## monoclinic Cu2ZnGeS3Te (Cm), neutral zinc antisite on the tellurium site, cell size N_atoms = 32
DFT (r2SCAN) results
mean outward NN displacement Δr around the defect: -0.022 Å
largest atomic shift in the host crystal: 0.207 Å